Computed values

formula; space group; case; theory; remark; result
LaYO3; Ibca; (1 0 1) surface, terminated by YO2 over La2O2, from the bulk band edges; HSE; -; CBM depth below vacuum 0.08 eV
AgPdF6; P-1; (1 0 0) surface, terminated by F over 2 F, from the bulk band edges; HSE; -; ionization potential (IP) 10.19 eV
Y8C3N; R-3m; (0001) surface, terminated by 4 Y over C3N; r2SCAN+rVV10; -; workfunction 3.82 eV
wurtzite ZnO; P63mc; vacancy of Zn next to a vacancy of Zn; PBE0; the host may rearrange around v_Zn–v_Zn(0); complex binding energy (energy released on pairing) for V_{Zn} (q = 0) + V_{Zn} (q = 0) → (V_{Zn}–V_{Zn}) (q = 0) 1.48 eV
TlTaS3; Pnma; Ti_{Ta} defect, in the growth that favours it most; r2SCAN with HSE06 band edges; -; "formation energy (charge +1, Fermi level at VBM) 0.00 eV; formation energy (charge -1, Fermi level at VBM) 0.88 eV"
CdSe; Fm-3m; (111) surface, ending in half a plane of Se over Cd; r²SCAN; -; workfunction 5.69 eV
MnAu2; I4/mmm; (1 1 0) surface, terminated by MnAu2 over MnAu2; r²SCAN; -; "change in distance of the outermost Au atoms from the slab midplane on relaxation 0.02 Å; change in distance of the outermost Mn atoms from the slab midplane on relaxation -0.01 Å"
Sr3Sc2O6; I4/mmm; H_{i} defect, in the growth that favours it most; r2SCAN with HSE06 band edges; -; defect formation energy E^f for a mid-gap Fermi level 0.82 eV
LaYNiPd; Amm2; (1 0 0) surface, terminated by YPd over LaNi; r²SCAN; -; workfunction 3.46 eV
ZnAs2O4; P21/c; Ge on As's site, site 4e at 0.01 0.73 0.09; r2SCAN+rVV10 with HSE06 band edges; -; "(+/0) defect level above the top of the valence band 2.03 eV; (+/0) defect level below the bottom of the conduction band 2.82 eV; (0/-) defect level above the top of the valence band 2.04 eV; (0/-) defect level below the bottom of the conduction band 2.80 eV"
orthorhombic YF3; -; (0 0 1) surface, terminated by 2 F over F; r²SCAN; -; "E_SS − E_V (filled surface states) 0.54 eV; lowest empty surface level below the bottom of the conduction band 0.75 eV; mean tensile surface stress (τ_11 + τ_22)/2 0.9 N/m"
ScIn(BO3)2; R-3; interstitial O, in the growth that favours it most; r2SCAN with HSE06 band edges; -; "formation energy (charge +2, Fermi level at VBM) 2.46 eV; formation energy (charge +1, Fermi level at VBM) 2.67 eV; formation energy (charge 0, Fermi level at VBM) 3.62 eV; formation energy (charge -1, Fermi level at VBM) 6.39 eV; formation energy (charge -2, Fermi level at VBM) 8.93 eV"
FeAl3; P42/mnm; V_{Fe} defect, in the growth that favours it most; r2SCAN with HSE06 band edges; -; defect formation energy E^f for a mid-gap Fermi level 1.95 eV
Li8TaNb7O24; R3; N_{O} defect, site 9b at 0.15 0.67 0.72, in the growth that favours it most; r2SCAN with HSE06 band edges; -; "formation energy (charge +3, Fermi level at VBM) -3.58 eV; formation energy (charge +2, Fermi level at VBM) -1.69 eV; formation energy (charge 0, Fermi level at VBM) 2.85 eV; formation energy (charge -1, Fermi level at VBM) 4.84 eV"
TlLuSe2; R-3m; (0001) surface, terminated by a half layer of Tl over Se, from the bulk band edges; r2SCAN+rVV10; -; CBM depth below vacuum 2.35 eV
Ag2ZnSnTe2S2; Fmm2; (0 1 0) surface, terminated by Te over 2 Ag; r2SCAN+rVV10; -; workfunction 5.11 eV